{"formula": "β-Sn", "sg": "I41/amd", "case": "+0.5% uniaxial strain along [001]", "xc": "PBEsol", "remark": "without LO-TO splitting", "highest optical phonon frequency at Γ [cm^-1]": 132, "expt.": "unstrained Sn (β-Sn, I41/amd): highest zone-centre phonon = 132.5 cm⁻¹ (Γ5 mode, neutron scattering)"}
{"formula": "monoclinic Pt2Ni2Ti", "sg": "C2/m", "xc": "HSE06", "polycrystalline P-wave velocity [km s⁻¹]": 4.825, "polycrystalline shear wave velocity [km s⁻¹]": 2.249, "Debye temperature from elastic constants [K]": 318.3}
{"formula": "monoclinic HgNa2GeSSe3", "sg": "Cm", "xc": "PBEsol", "volume per atom [Å^3/atom]": 25.2}
{"formula": "rhombohedral Zn2Cd2Be3S7", "sg": "R3m", "xc": "r2SCAN", "hole effective mass (harmonic mean over directions) [m₀]": 0.770}
{"formula": "rhombohedral AlInS3", "sg": "R3m", "case": "+0.75% (0001) biaxial strain", "xc": "LDA", "calculated band-gap energy [eV]": 1.70}
{"formula": "trigonal La4Sb2S3", "sg": "P-3m1", "xc": "r2SCAN+rVV10", "remark": "doubtful: it includes the strain energy of another functional's geometry", "heat of formation [eV/atom]": -1.94}
{"formula": "TlInSeCl6", "sg": "I-4", "case": "-1.6% uniaxial strain along [001]", "xc": "r2SCAN", "calculated band-gap energy [eV]": 2.26}
{"formula": "tetragonal Al3In2PAs4", "sg": "I-4m2", "case": "shear strain of +1.2% between the [001] and [100] directions", "xc": "TASK", "calculated Eg^dir [eV]": 2.093}
{"formula": "orthorhombic GaInCd2Ag4", "sg": "Cmmm", "xc": "PET-OMat-S (machine-learned potential)", "bulk modulus K [GPa]": 62}
{"formula": "KC2O2", "sg": "C2/m", "xc": "PBEsol", "heat of formation [eV/atom]": -1.09}
{"formula": "Rh2Ni3", "sg": "Immm", "case": "-1.5% biaxial strain in the (100) plane, other dimensions held", "xc": "HSE06", "calculated band-gap energy [eV]": 0.00}
{"formula": "CdPb2HgSTe3", "sg": "Pm", "xc": "PET-OMAD-S (machine-learned potential)", "remark": "doubtful: the cell and its end members may not have kept one structure", "ΔH_mix relative to Cd3HgSTe3 (Pm) and Pb3HgSTe3 (Pm) [meV per atom]": 21.03}